Simulation summary

LDA predicts that a neutral Mn vacancy defect in CaMn<sub>2</sub>Bi<sub>2</sub> in P-3m1, #164 (30-atom simulation cell, with respect to the elemental phases) (remark: doubtful: it includes the strain energy of another functional's geometry) has an E<sub>form</sub> of 0.18 eV.
DSH gives substitutional P on the O site (3-fold site) in Bi<sub>12</sub>SnO<sub>20</sub> in I23, #197 (sublattice concentration 1/20) a theoretical energy of the lowest unoccupied state relative to the highest occupied state of 1.710 eV, a net spin magnetisation per cell of 1 Bohr magnetons and a highest spin moment of any atom of 0.587 Bohr magnetons.
HSE12s+SOC predicts that Pt<sub>2</sub>MgGa<sub>2</sub> in Cm, #8 (remark: doubtful: it includes the strain energy of another functional's geometry) has a Pt<sub>2</sub>Mg<sub>3</sub>–Pt<sub>2</sub>Ga<sub>3</sub> mixing energy (P-3m1 endmembers as reference) of -52.10 meV atom⁻¹.
r2SCAN predicts that substitutional Cl on the O site in SrScPO in Pmc2<sub>1</sub>, #26 (sublattice concentration 1/8) has a lattice parameter along the a axis of 4.728 angstrom, a unit-cell edge length b of 6.642 angstrom, a unit-cell parameter c of 6.128 angstrom, a mean dopant-site bond length (CN = 2) of 2.562 angstrom and a volumetric strain based on volume per atom of 1.278 %.
LDA gives a (100)-oriented MgCd<sub>2</sub>Hg<sub>2</sub>S<sub>5</sub> surface in I-4m2, #119 (4.1 Å thick layer) an E<sub>vac</sub> − E<sub>VBM</sub> of 5.90 eV.
vdW-DF-cx gives a (11-20)-oriented MoCoNi surface in P3m1, #156 (6.5 Å thick layer) a net magnetization of 0.31 μ_B/atom.
r2SCAN+rVV10 gives Y substituting for Zr in MgZrNb2O8 in P2 (1 in 4) a net spin magnetisation per cell of 1 Bohr magnetons and a highest spin moment of any atom of 0.203 Bohr magnetons.
PBEsol predicts that HgSbP in P3m1, #156 has a density of electronic states g(E) within roughly 0.4 eV on either side of the Fermi level of 0.320 states/eV per atom.
PBEsol predicts that a (10-11)-oriented Ta<sub>6</sub>Mo surface in R-3, #148 (8.2 Å thick layer) has a surface formation energy of 3.04 J/m2.
HSE06+D3 predicts that an atomically thin sheet of GaAlSeS in P-3m1, #164 (layer count 4) has a theoretical E<sub>g</sub>^dir of 3.045 eV.
r2SCAN gives Mg<sub>3</sub>RhCu<sub>2</sub> in P-3m1, #164 a volume per atom of 15.0 Å^3/atom.
r2SCAN gives IrCo<sub>4</sub> in I4/m, #87 a density of electronic states g(E) within roughly 0.2 eV on either side of the Fermi level of 0.748 states/eV per atom, a DOS spin polarization near E<sub>F</sub> of -61.19 % and a highest spin moment of any atom of 1.986 Bohr magnetons.